[DFT (r2SCAN)] RhNiAs in P4/nmm, no. 129: average on-site IFC (Ni) = 158 N/m, average on-site IFC (Rh) = 129 N/m, average on-site IFC (As) = 202 N/m
[r2SCAN+rVV10] BiSb₃Te₆ in R3m, no. 160: average on-site IFC (Bi) = 75 N/m, average on-site IFC (Sb) = 67 N/m, average on-site IFC (Te) = 67 N/m
[r2SCAN+rVV10] Cr2S2IBr in Pmm2: average on-site IFC (Cr) = 183 N/m, average on-site IFC (S) = 156 N/m, average on-site IFC (I) = 81 N/m, average on-site IFC (Br) = 79 N/m
[DFT (r2SCAN)] La2MgPdO6 in P21/c: average on-site IFC (La) = 176 N/m, average on-site IFC (Mg) = 180 N/m, average on-site IFC (Pd) = 616 N/m, average on-site IFC (O) = 177 N/m
[DFT (r2SCAN)] AuRb₃Si₄ in Pmmn, no. 59: average on-site IFC (Rb) = 24 N/m, average on-site IFC (Au) = 98 N/m, average on-site IFC (Si) = 132 N/m
[DFT (r2SCAN)] InAlO3 in R-3: average on-site IFC (In) = 293 N/m, average on-site IFC (Al) = 286 N/m, average on-site IFC (O) = 238 N/m
[DFT (r2SCAN)] Sr2Cu3O4Cl2 in I4/mmm: average on-site IFC (Sr) = 90 N/m, average on-site IFC (Cu) = 239 N/m, average on-site IFC (O) = 171 N/m, average on-site IFC (Cl) = 40 N/m
[r2SCAN+rVV10] GaInCu₂Te₄ in I-4, no. 82: average on-site IFC (Cu) = 69 N/m, average on-site IFC (In) = 119 N/m, average on-site IFC (Ga) = 120 N/m, average on-site IFC (Te) = 128 N/m